Calculated properties

Task: estimate the r2SCAN result for ZnGeSe3 [P2221, orthorhombic].
Answer: crystallographic density D_x 4.91 g cm⁻³, decomposition energy (negative if stable) 14 meV/atom and cohesive energy per atom 3.10 eV atom⁻¹

Q: What does r2SCAN give for RbAgPtS3 [P21/m]?
A: The crystallographic density D_x is 5.73 g cm⁻³, the decomposition energy (negative if stable) is 107 meV/atom and the cohesive energy per atom is 3.58 eV atom⁻¹.

Task: estimate the r2SCAN+U result for MnSnB2O6 [R-3, rhombohedral].
Answer: crystallographic density D_x 4.77 g cm⁻³ and decomposition energy (negative if stable) -22 meV/atom
In the lab, it shows a density of 4.78 g/cm³ (tusionite, dolomite type, calculated from cell, X-ray).

Task: estimate the HSE06 result for Mn16TeS15 [I-43m].
Answer: crystallographic density D_x 3.41 g cm⁻³ and decomposition energy (negative if stable) 10 meV/atom

Q: What does r2SCAN+rVV10 give for Ba6Ca2As2Te5 [R-3m]?
A: The crystallographic density D_x is 4.74 g cm⁻³, the decomposition energy (negative if stable) is 2 meV/atom and the cohesive energy per atom is 4.31 eV atom⁻¹.

Task: estimate the r2SCAN result for AlPt2Ge [P21/c, monoclinic].
Answer: crystallographic density D_x 12.72 g cm⁻³, cohesive energy per atom 5.48 eV atom⁻¹ and density of states at the Fermi energy 0.189 per eV per atom

Q: What does r2SCAN give for Co2TaGe [I4/mmm]?
A: The crystallographic density D_x is 11.93 g cm⁻³, the decomposition energy (negative if stable) is 183 meV/atom, the cohesive energy per atom is 5.50 eV atom⁻¹ and the density of states at the Fermi energy is 0.47 per eV per atom.

Task: estimate the r2SCAN result for RbSrRu3RhAs4 [Pmm2].
Answer: crystallographic density D_x 6.78 g cm⁻³, decomposition energy (negative if stable) 17 meV/atom, cohesive energy per atom 4.53 eV atom⁻¹ and density of states at the Fermi energy 0.36 per eV per atom

Task: estimate the r2SCAN result for Sn11Co7NiSb2Te11 [P-1, triclinic].
Answer: crystallographic density D_x 7.41 g cm⁻³, cohesive energy per atom 3.37 eV atom⁻¹ and density of states at the Fermi energy 0.268 per eV per atom

Q: What does r2SCAN give for Al5Cu2Li3S10 [I-42d, tetragonal]?
A: The crystallographic density D_x is 2.63 g cm⁻³, the decomposition energy (negative if stable) is 7 meV/atom and the cohesive energy per atom is 4.26 eV atom⁻¹.

Q: What does r2SCAN+rVV10 give for Re3Mo3TlTe6Se2 [R3, rhombohedral]?
A: The crystallographic density D_x is 8.96 g cm⁻³ and the cohesive energy per atom is 4.65 eV atom⁻¹.

Q: What does r2SCAN give for MnZnSb [P21/m]?
A: The crystallographic density D_x is 7.09 g cm⁻³, the decomposition energy (negative if stable) is 38 meV/atom and the density of states at the Fermi energy is 0.40 per eV per atom.
When MnZnSb (ZrSiSe type, P4/nmm) is measured, the density is 7.11 g/cm³ (refined occupancies Mn 0.889, Zn 0.942, X-ray diffraction).

Q: What does r2SCAN give for Fe3Co4Zn [Im-3m]?
A: The crystallographic density D_x is 8.52 g cm⁻³, the decomposition energy (negative if stable) is 54 meV/atom, the cohesive energy per atom is 4.42 eV atom⁻¹ and the density of states at the Fermi energy is 0.87 per eV per atom.

Task: estimate the r2SCAN result for PdRhSrBaB2N2 [P-4m2, tetragonal].
Answer: crystallographic density D_x 6.56 g cm⁻³, decomposition energy (negative if stable) 81 meV/atom, cohesive energy per atom 5.32 eV atom⁻¹ and density of states at the Fermi energy 0.12 per eV per atom

Q: What does r2SCAN give for Sc6CO6 [R-3m, rhombohedral]?
A: The crystallographic density D_x is 4.22 g cm⁻³, the decomposition energy (negative if stable) is 134 meV/atom, the cohesive energy per atom is 6.78 eV atom⁻¹ and the density of states at the Fermi energy is 0.31 per eV per atom.

Q: What does r2SCAN give for PbSc3B5 [R-3m, rhombohedral]?
A: The crystallographic density D_x is 5.65 g cm⁻³, the decomposition energy (negative if stable) is 67 meV/atom, the cohesive energy per atom is 5.84 eV atom⁻¹ and the density of states at the Fermi energy is 0.47 per eV per atom.

Q: What does r2SCAN give for WTiC [P4/nmm, tetragonal]?
A: The crystallographic density D_x is 10.73 g cm⁻³, the decomposition energy (negative if stable) is 67 meV/atom, the cohesive energy per atom is 7.34 eV atom⁻¹ and the density of states at the Fermi energy is 0.32 per eV per atom.

Q: What does r2SCAN give for LuScO3 (lutetium scandium oxide) [R-3, rhombohedral]?
A: The crystallographic density D_x is 7.06 g cm⁻³, the decomposition energy (negative if stable) is 47 meV/atom and the cohesive energy per atom is 7.19 eV atom⁻¹.

Q: What does r2SCAN give for Dy2O3 (dysprosium sesquioxide) [P3m1, trigonal]?
A: The crystallographic density D_x is 9.19 g cm⁻³ and the decomposition energy (negative if stable) is 78 meV/atom.
Experiment gives Dy2O3 (Ia-3) a density of 8300 kg/m³.

Task: estimate the r2SCAN result for NiZnAs [Pnma].
Answer: crystallographic density D_x 7.60 g cm⁻³, decomposition energy (negative if stable) 85 meV/atom, cohesive energy per atom 3.18 eV atom⁻¹ and density of states at the Fermi energy 0.44 per eV per atom

Q: What does r2SCAN give for Pd2SbAs2P [P2/c, monoclinic]?
A: The crystallographic density D_x is 6.79 g cm⁻³, the decomposition energy (negative if stable) is 84 meV/atom and the cohesive energy per atom is 3.61 eV atom⁻¹.

Q: What does r2SCAN give for Y9LiC6 [P-31m, trigonal]?
A: The crystallographic density D_x is 4.21 g cm⁻³, the decomposition energy (negative if stable) is 79 meV/atom, the cohesive energy per atom is 5.60 eV atom⁻¹ and the density of states at the Fermi energy is 0.23 per eV per atom.

Q: What does PBE0 give for GaMg15Ca7LiO24 [P3m1, trigonal]?
A: The crystallographic density D_x is 3.62 g cm⁻³ and the decomposition energy (negative if stable) is 97 meV/atom.

Task: estimate the r2SCAN+U result for CrGa3O6 [P21/m, monoclinic].
Answer: crystallographic density D_x 5.63 g cm⁻³ and decomposition energy (negative if stable) -1 meV/atom